{"formula": "K2TlCoO4", "sg": "P2/c", "xc": "a learned potential, which relaxed it where DFT didn't", "volume after relaxation with a machine-learning potential only [Å3/atom]": 13.10, "formation energy ΔEf predicted by a machine-learned interatomic potential (MLIP) for its own relaxed structure [eV/atom]": -1.267, "ML-potential energy above competing phases at the potential's own optimised structure [meV per atom]": 88}